Calculated properties

Task: estimate the PET-OMat-S (machine-learned potential) result for Hf2CrN (#71) (lattice fixed to that of Hf2TiN).
Answer: lowest zone-centre optic mode frequency (negative when imaginary) 94.02 cm^-1

Task: estimate the SevenNet-l3i5 (machine-learned potential) result for TiMo3CN3 (Pm-3m).
Answer: lowest zone-centre optic mode frequency (negative when imaginary) -216.7 cm^-1

Task: estimate the PET-OMAD-S (machine-learned potential) result for La6MoS12 (R-3).
Answer: lowest zone-centre optic mode frequency (negative when imaginary) -88.44 cm^-1

Q: What does PET-OMat-S (machine-learned potential) give for ZnIn2SnSb4 (#121)?
A: The lowest zone-centre optic mode frequency (negative when imaginary) is 39.31 cm^-1, the average κ_L at 300 K is 8.080 W/m·K, the κ_lat ⊥ c at 300 K is 7.935 W/m·K, the c-axis lattice thermal conductivity at 300 K is 8.372 W/m·K and the κ_l,avg (300 K, no isotope scattering) is 8.161 W/m·K.

Q: What does r2SCAN give for B5PAs2Sb2 (#44)?
A: The lowest zone-centre optic mode frequency (negative when imaginary) is 100.8 cm^-1.

Task: estimate the PET-OMat-S (machine-learned potential) result for PdAuZn10 (#12).
Answer: lowest zone-centre optic mode frequency (negative when imaginary) 42.82 cm^-1

Q: What does GFN1-xTB (tight binding) give for Ga2AlP2As (Cm)?
A: The lowest zone-centre optic mode frequency (negative when imaginary) is 56.06 cm^-1.

Task: estimate the r²SCAN+D3(BJ)-ATM result for rhombohedral BiAlO3 (#161).
Answer: lowest zone-centre optic mode frequency (negative when imaginary) 78.91 cm^-1, average high-frequency dielectric constant 5.476, long-wavelength refractive index n_∞ averaged over polarisation directions 2.340 and signed birefringence (n_ε − n_ω) -0.060

Task: estimate the r²SCAN+D3(BJ) result for bromine monochloride (#63) ((100) biaxial strain, ε = +1%) (remark: doubtful: it relaxed to a cell whose proportions differ from the given one's by over 8%).
Answer: lowest zone-centre optic mode frequency (negative when imaginary) 14.76 cm^-1

Q: What does rVV10 give for ordered GaTe0.5S0.5 (#186) (at 3 gigapascals)?
A: The lowest zone-centre optic mode frequency (negative when imaginary) is 24.98 cm^-1.

Task: estimate the PBEsol result for MgCuP (#189).
Answer: lowest zone-centre optic mode frequency (negative when imaginary) 91.08 cm^-1

Task: estimate the r²SCAN+D3(BJ) result for ScOCl (Pmmn).
Answer: lowest zone-centre optic mode frequency (negative when imaginary) 82.25 cm^-1

Q: What does r2SCAN give for CsKAg2Te2 (P-3m1)?
A: The lowest zone-centre optic mode frequency (negative when imaginary) is 36.65 cm^-1.

Q: What does rVV10 give for As2Te5 (C2/m)?
A: The lowest zone-centre optic mode frequency (negative when imaginary) is 32.74 cm^-1.

Q: What does HSE06 give for ZrIrLiAl (#216) (lattice fixed to that of ZrIrCuAl)?
A: The lowest zone-centre optic mode frequency (negative when imaginary) is 141.8 cm^-1.

Q: What does r2SCAN give for PbGe3 (I-42d)?
A: The lowest zone-centre optic mode frequency (negative when imaginary) is 45.47 cm^-1.

Q: What does HSE06 give for BaAs2 (#15) (remark: doubtful)?
A: The lowest zone-centre optic mode frequency (negative when imaginary) is 18.22 cm^-1.

Task: estimate the PBEsol result for Ba2SrH3O3Br3 (#146).
Answer: lowest zone-centre optic mode frequency (negative when imaginary) 37.92 cm^-1, average high-frequency dielectric constant 3.340, long-wavelength refractive index n_∞ averaged over polarisation directions 1.828 and signed birefringence (n_ε − n_ω) -0.055

Task: estimate the r2SCAN result for Ba3MoO6 (C2/m) (-0.75% biaxial strain in the (001) plane).
Answer: lowest zone-centre optic mode frequency (negative when imaginary) 75.63 cm^-1, average high-frequency dielectric constant 4.478 and long-wavelength refractive index n_∞ averaged over polarisation directions 2.116

Task: estimate the r2SCAN result for CrW2CN2 (#5) (at 5 gigapascals).
Answer: lowest zone-centre optic mode frequency (negative when imaginary) 176.8 cm^-1

Q: What does PBEsol+D3(BJ) give for H5NI2 (Imm2)?
A: The lowest zone-centre optic mode frequency (negative when imaginary) is 57.55 cm^-1.

Q: What does PBEsol give for cubic rubidium selenide?
A: The lowest zone-centre optic mode frequency (negative when imaginary) is 77.76 cm^-1, the average κ_L at 300 K is 1.960 W/m·K and the κ_l,avg (300 K, no isotope scattering) is 1.971 W/m·K.

Q: What does r2SCAN give for BaIr2Cu (R3m) (-2.4% biaxial strain in the (0001) plane)?
A: The lowest zone-centre optic mode frequency (negative when imaginary) is 55.04 cm^-1.

Q: What does PBEsol give for CaMnF6 (#166) (lattice fixed to that of SrMnF6)?
A: The lowest zone-centre optic mode frequency (negative when imaginary) is -103.6 cm^-1.